Calculated properties

With r2SCAN+rVV10, we obtain for Cd1 Cu1 Te3 Zn1 (Cm) a bulk modulus of 52 GPa.
Calculations on Ba3 O7 Ru2 (I4/mmm) with r2SCAN yield a bulk modulus of 135 GPa.